Within HSE06, AlGa4P2As3 (Cm) (remark: doubtful: it includes the strain energy of another functional's geometry) is found to have an energy of mixing from Al5P2As3 and Ga5P2As3 in the Imm2 structure of -2.204 meV/atom.